Q: What does r2SCAN+rVV10 give for the reaction PH3(g) + Cl* → PH2* + HCl(g) (exchange with a surface group; the two bonds swap partners) at a surface Si atom on Cl/Si(110) (lateral cell area of 1.25 nm²) (remark: includes the strain of a crowded layer)?
A: The r(P-Si), bond formed, in the product geometry is 2.29 angstrom.

Task: estimate the binary-encounter-Bethe (BEB) theory on Hartree-Fock orbitals with an ωB97M-V threshold result for gaseous InMeEt (name: ethyl(methyl)indium) (remark: not checked against measurements).
Answer: peak electron-impact TICS 13.3 Å² and electron energy at the peak of the ionisation cross section 71 eV

Task: estimate the LAK on r2SCAN geometries result for an O atom (of a hydroxyl; neighbours In at 2.07 Å (which has 5 O), In at 2.16 Å (6 O); H at 0.999 Å; 1.0 Å from the defect) at interstitial H (charge +1; as a hydroxyl; nearest metals In at 2.7 Å, In at 2.8 Å, In at 2.9 Å, In at 3.0 Å and In at 3.1 Å) in amorphous In-Ga-Zn-O (In:Ga:Zn = 4:1:1) (remark: such values missed their lab check; a learned potential made the glass; includes a lasting rearrangement of the glass).
Answer: C_Q (e²qQ/h) of ¹⁷O -5.01 MHz and asymmetry parameter η of the electric field gradient tensor 0.65

Task: estimate the PBEsol result for anatase-type TiO₂ with 3 Ga on the Ti sublattice and 1 Ga in interstitial positions per 16 formula units (most stable arrangement identified, P1 cell fully relaxed at 0 GPa, ideal anatase axis convention with a ≤ b) (remark: not checked against measurements; includes local shifts around the defects).
Answer: site-averaged Ti polar displacement δa 0.006 angstrom, avg. Ti polar shift ∥ b 0.008 angstrom and average polar displacement of Ti along c 0.018 angstrom

Q: What does rev-vdW-DF2 give for BH/Mo(321) (lateral cell area: 1.11 nm²)?
A: The mean reaction energy per adsorbate for forming the adlayer from BH₃(g) and H₂(g), at 16.2 nm⁻² is -1.84 eV, the mean reaction energy per adsorbate for forming the adlayer from BH₃(g) and H₂(g), at 21.6 nm⁻² is -1.66 eV, the mean reaction energy per adsorbate for forming the adlayer from BH₃(g) and H₂(g), at 22.5 nm⁻² is -1.62 eV and the mean reaction energy per adsorbate for forming the adlayer from BH₃(g) and H₂(g), at 23.4 nm⁻² is -1.59 eV.

Q: What does r2SCAN give for an O atom (bonded to 4 Zn; 3.05 Å from the defect) at interstitial H (charge -1; as H on metal; nearest metals Zn at 1.6 Å, Zn at 1.7 Å, Zn at 2.4 Å, Zn at 2.6 Å and Zn at 3.1 Å) in amorphous ternary oxide containing indium and zinc in a mole ratio of 1 to 5 (remark: not checked against measurements; a learned potential made the glass; usually not the lowest form at this charge; without the cell's charged background, about 0.2 eV higher per unit of positive charge; with the core hole its sign may differ)?
A: The initial-state contribution to the O 1s binding energy shift from the average over O atoms in the defect-free film is -0.04 eV and the initial-state chemical shift of the O 1s XPS binding energy from the same atom's defect-free value is 0.03 eV.

Q: What does PBEsol give for a (110)-stacked superlattice of MgO and CaO, both in the sodium chloride structure (2 and 2 cation planes in turn, stress-free, space group Pmmn, pseudocubic axes a ≤ b, single domain at 0 K and fixed strain) (remark: not checked against measurements; r2SCAN+rVV10 misses the rise in permittivity seen in real (Be,Mg)O films)?
A: The mean out-of-plane relative permittivity over a field sweep of ±1 MV cm⁻¹ is 12.8, the out-of-plane polarisation induced by a field of 1 MV/cm is 1.05 μC/cm2 and the energy storage density at 1 MV/cm perpendicular to the layers is 0.52 J/cm³.

Task: estimate the transition-state theory on r2SCAN+rVV10 result for the reaction O-H* + Ru(EtCp)2 → O-Ru(EtCp)* + EtCpH (Ru(EtCp)2 = bis(ethylcyclopentadienyl)ruthenium) at a full inhibitor layer of butanoic acid (bound by nPrCOOH + OH* → C4H7O2* + H2O; 0.7 per nm²) on methylated amorphous SiO2 (a model of SiOCH), with 2.8 Si-CH3 and 1.4 OH per nm² (1.45 nm² cell, gas at 10 Pa) (remark: not checked against measurements; one patch of a glass that a learned potential made; the slab may have a lower form; with estimated vibrations).
Answer: Arrhenius activation energy of the surface reaction starting from the adsorbed state at 250 °C 2.30 eV, log₁₀ of the Arrhenius prefactor for the surface reaction starting from the adsorbed state, in s⁻¹, at 250 °C 13.2, log10 of the surface reaction rate constant relative to the adsorbed state, k in s⁻¹, T = 250 °C -9.0, common logarithm of the rate coefficient for the reverse process (per second) at 250 °C 7.9, −kB d ln k_des/d(1/T) of the gaseous product at 250 °C 1.40 eV and base-10 logarithm of the Arrhenius A factor for release of the gaseous product from the surface, in s⁻¹, at 250 °C 19.2

Task: estimate the RPBE//r2SCAN+rVV10 result for the removal of one surface atom as GeBr4(g) on initially bare Si0.5Ge0.5(100), with buckled dimers (p(2×2)), after adsorbing 4.9 Br per nm² (A = 1.23 nm² per surface cell) (remark: not checked against measurements; an upper bound; one random arrangement of the alloy).
Answer: energy required for removal at the least strongly held site found, any ligands being taken from the surface 4.63 eV

Q: What does r2SCAN+rVV10 give for SiH₂Cl₂ on substrate-free graphene (adsorbed as the whole molecule, 0.77 per square nanometre) (remark: not checked against measurements)?
A: The adsorbate binding energy Eb (more negative = stronger binding) is -0.33 eV.

Q: What does PBE0-D3(BJ)//ωB97X-D3(BJ) give for the reactant complex of the gas-phase reaction Hf(CH3O)3Cp + cyclo[OSiH2OSiH2OSiH2] → Hf(OSiH2OSiH2OSiH2OCH3)(CH3O)2Cp (singlet; second reactant: a molecular model of a siloxane ring of three Si; surface modeled: silica) (remark: not checked against measurements)?
A: The H_rel (298 K, separated reactants as zero) is -56.2 kJ mol⁻¹.

Task: estimate the HSE06 (partly with r2SCAN force constants) + T-matrix result for In on Be's site in wurtzite BeO [P63mc] (charge +1) (remark: not checked against measurements; the defect's scattering is probably a little low; a weak resonance can come from the cell's size; from a small supercell, whose images affect the defect strongly).
Answer: resonant frequency of phonon–defect scattering 3.5 THz

Task: estimate the PBEsol result for TiO₂ in the rutile structure with Al on 2 of the Ti sites and 1 O site left vacant in 8 formula units (lowest arrangement found, (101) film strained 50% of the way to the lattice of RuO2, space group P1) (remark: not checked against measurements).
Answer: lowest optical phonon frequency at q = 0 (23-atom cell, no non-analytic correction) 92 cm-1 and maximum zone-center optical frequency ω_max for the 23-atom cell excluding LO-TO splitting 853 cm-1

Task: estimate the LDA on r2SCAN+rVV10 geometries result for a Pca2_1 HfO₂ (100) slab in vacuum (6 cation layers) (polar axis [001], 2 added O (peroxo) per side per 25 Å² cell) (remark: not checked against measurements).
Answer: surface energy σ (mean of both faces, relative to the crystal and free O2 at 0 K) 1.84 J/m^2, energy measured from the monoclinic (P21/c) bulk and a reservoir of free O₂ at 0 K 533.4 meV per cation, E(parent bulk) − E(monoclinic P21/c bulk) 48.6 meV per cation, peroxide formation energy per added O, referenced to the clean slab and O₂ (negative = exothermic) -0.053 eV and abs. face-to-face vacuum-level offset 0.00 eV

Task: estimate the transition-state theory on r2SCAN+rVV10 result for the reaction RuCp2 → C10H9Ru* + H* (by C-H scission; RuCp2 = bis(cyclopentadienyl)ruthenium) at a full inhibitor layer of aniline (bound by aniline → C6H6N* + ½ H2; 1.9 per nm²), less one molecule per cell, on bare Ru(0001) slab (1.57 nm² periodic slab, gas held at 10 Pa) (remark: not checked against measurements; assumes that the H is carried off; with estimated vibrations).
Answer: log10 of the net turnover frequency in s⁻¹ at 150 °C, neglecting competing reactions 3.6, log10 of the net turnover frequency in s⁻¹ at 250 °C, neglecting competing reactions 4.2 and log10 of the net turnover frequency in s⁻¹ at 350 °C, neglecting competing reactions 4.1

Q: What does r2SCAN ΔSCF give for an arsenic dopant on a silicon site in beta-Si₃N₄ [P6₃/m] (charge +1, atom: N with 2 Si at 1.76 Å and 1 As at 1.78 Å, 1.8 Å from the defect) (remark: such values missed their lab check)?
A: The N 1s core-level shift relative to the same site in the perfect crystal is 1.31 eV, the N 1s XPS chemical shift vs. the mean of all nitrogen sites in the defect-free crystal is 1.41 eV, the initial-state contribution to the N 1s core-level shift relative to the same site in the perfect crystal is 1.57 eV and the final-state term of the N 1s CLS (referenced to the equivalent site in the defect-free bulk) is -0.26 eV.